Computed values

Q: What does PBEsol give for Li2ZnTi3O8 (P213) ((001) in-plane biaxial strain of +0.8%)?
A: The energy relative to the unstrained cell is 0.706 meV/atom and the mean in-plane stress, positive in tension is 1.371 GPa.

Task: estimate the PBEsol result for In3AlN3As (Pm) ((100) in-plane biaxial strain of -1.2%).
Answer: energy relative to the unstrained cell 3.533 meV/atom and mean in-plane stress, positive in tension -2.735 GPa

Q: What does rVV10 give for α-SnO (P4/nmm) (+1.2% shear strain between [001] and [110])?
A: The energy relative to the unstrained cell is 0.192 meV/atom and the shear stress is 0.284 GPa.

Q: What does PBEsol+D3(BJ) give for ordered Cd0.25Hg0.75S (R3m) (+2.4% [1-100] uniaxial strain)?
A: The energy relative to the unstrained cell is 1.524 meV/atom and the uniaxial stress, positive in tension is 0.883 GPa.

Task: estimate the PET-OMat-S (machine-learned potential) result for chalcopyrite cadmium germanium arsenide ((110)-plane biaxial strain: +1.5%, cell clamped out of plane).
Answer: energy relative to the unstrained cell 4.298 meV/atom and mean in-plane stress, positive in tension 1.677 GPa

Q: What does PET-MAD-S 1.6 (machine-learned potential) give for TiCuB (P-3m1) (+3% biaxial strain in the (0001) plane)?
A: The energy relative to the unstrained cell is 16.82 meV/atom and the mean in-plane stress, positive in tension is 7.439 GPa.

Task: estimate the PET-OMat-S (machine-learned potential) result for WNi8 (I4/mmm) (-1.2% uniaxial strain along [100]).
Answer: energy relative to the unstrained cell 1.358 meV/atom and uniaxial stress, positive in tension -3.299 GPa

Task: estimate the MACE-MPA-0 (machine-learned potential) result for Zr2RuGe2 (P4/mbm) (+0.5% [110] uniaxial strain) (remark: doubtful: it relaxed to a cell whose proportions differ from the given one's by over 8%).
Answer: energy relative to the unstrained cell 0.248 meV/atom and uniaxial stress, positive in tension 0.910 GPa

Q: What does PET-MAD-S 1.6+D3(BJ) (machine-learned potential) give for Rb2Al2BiAsH2 (Pm) (-2.4% uniaxial strain along [010], other dimensions held)?
A: The energy relative to the unstrained cell is 3.261 meV/atom and the uniaxial stress, positive in tension is -1.722 GPa.

Q: What does r2SCAN give for Cd2Hg4S3Se3 (P3m1) (+3.6% biaxial strain in the (0001) plane)?
A: The energy relative to the unstrained cell is 18.51 meV/atom and the mean in-plane stress, positive in tension is 2.960 GPa.

Q: What does PET-OMAD-S (machine-learned potential) give for Pd5In (Cmmm) (strained +3.6% in shear between [010] and [100])?
A: The energy relative to the unstrained cell is 4.821 meV/atom and the shear stress is 2.847 GPa.

Task: estimate the MACE-MPA-0 (machine-learned potential) result for Fe3Pt12Al (P4/mmm) (+1.5% biaxial strain in the (001) plane).
Answer: energy relative to the unstrained cell 5.746 meV/atom and mean in-plane stress, positive in tension 3.918 GPa

Q: What does PET-MAD-S 1.6 (machine-learned potential) give for In6P4AsSb (P3m1) ((0001) in-plane biaxial strain of -2%)?
A: The energy relative to the unstrained cell is 8.495 meV/atom and the mean in-plane stress, positive in tension is -2.532 GPa.

Task: estimate the PET-OMat-S (machine-learned potential) result for Cu2Al9 (P21/c) (strained +2.25% in shear between [010] and [100]).
Answer: energy relative to the unstrained cell 0.754 meV/atom and shear stress 0.667 GPa

Task: estimate the PET-MAD-S 1.6 (machine-learned potential) result for VPd2 (Immm) (-2% biaxial strain in the (010) plane).
Answer: energy relative to the unstrained cell 6.974 meV/atom and mean in-plane stress, positive in tension -4.143 GPa

Task: estimate the BEEF-vdW result for ordered In0.75Ga0.25As0.25Sb0.75 (R3m) ((10-10)-plane biaxial strain: +1.6%, cell clamped out of plane).
Answer: energy relative to the unstrained cell 4.574 meV/atom and mean in-plane stress, positive in tension 1.332 GPa

Task: estimate the SevenNet-0 (machine-learned potential) result for Co9B2Ge4 (I-42m) (+3% [001] uniaxial strain).
Answer: energy relative to the unstrained cell 4.719 meV/atom and uniaxial stress, positive in tension 4.583 GPa

Task: estimate the PET-OMat-S (machine-learned potential) result for Ni2Cu (P-3m1) ((0001) in-plane biaxial strain of +0.75%).
Answer: energy relative to the unstrained cell 1.429 meV/atom and mean in-plane stress, positive in tension 2.704 GPa

Task: estimate the PBEsol result for Hf2Ge (I4/mcm) ((110) in-plane biaxial strain of +0.8%).
Answer: energy relative to the unstrained cell 2.101 meV/atom and mean in-plane stress, positive in tension 2.240 GPa

Task: estimate the r2SCAN result for monoclinic Nb12WO33 ((100)-plane biaxial strain: +1%, cell clamped out of plane).
Answer: energy relative to the unstrained cell 3.374 meV/atom and mean in-plane stress, positive in tension 3.782 GPa

Task: estimate the PET-OMat-S (machine-learned potential) result for ditantalum boride (Ta2B) (I4/mcm) (-1.5% [100] uniaxial strain).
Answer: energy relative to the unstrained cell 4.087 meV/atom and uniaxial stress, positive in tension -6.373 GPa

Task: estimate the PBEsol result for La2FeRhGe4 (Amm2) (+1.5% biaxial strain in the (010) plane, other dimensions held).
Answer: energy relative to the unstrained cell 6.052 meV/atom and mean in-plane stress, positive in tension 3.397 GPa

Q: What does PET-MAD-S 1.6+D3(BJ) (machine-learned potential) give for Li4HF3 (Pm-3m) (+1.5% uniaxial strain along [111])?
A: The energy relative to the unstrained cell is 0.794 meV/atom and the uniaxial stress, positive in tension is 2.156 GPa.

Task: estimate the MACE-MPA-0 (machine-learned potential) result for YCo2NiGa4 (R-3m) (-1% [0001] uniaxial strain).
Answer: energy relative to the unstrained cell 0.628 meV/atom and uniaxial stress, positive in tension -1.312 GPa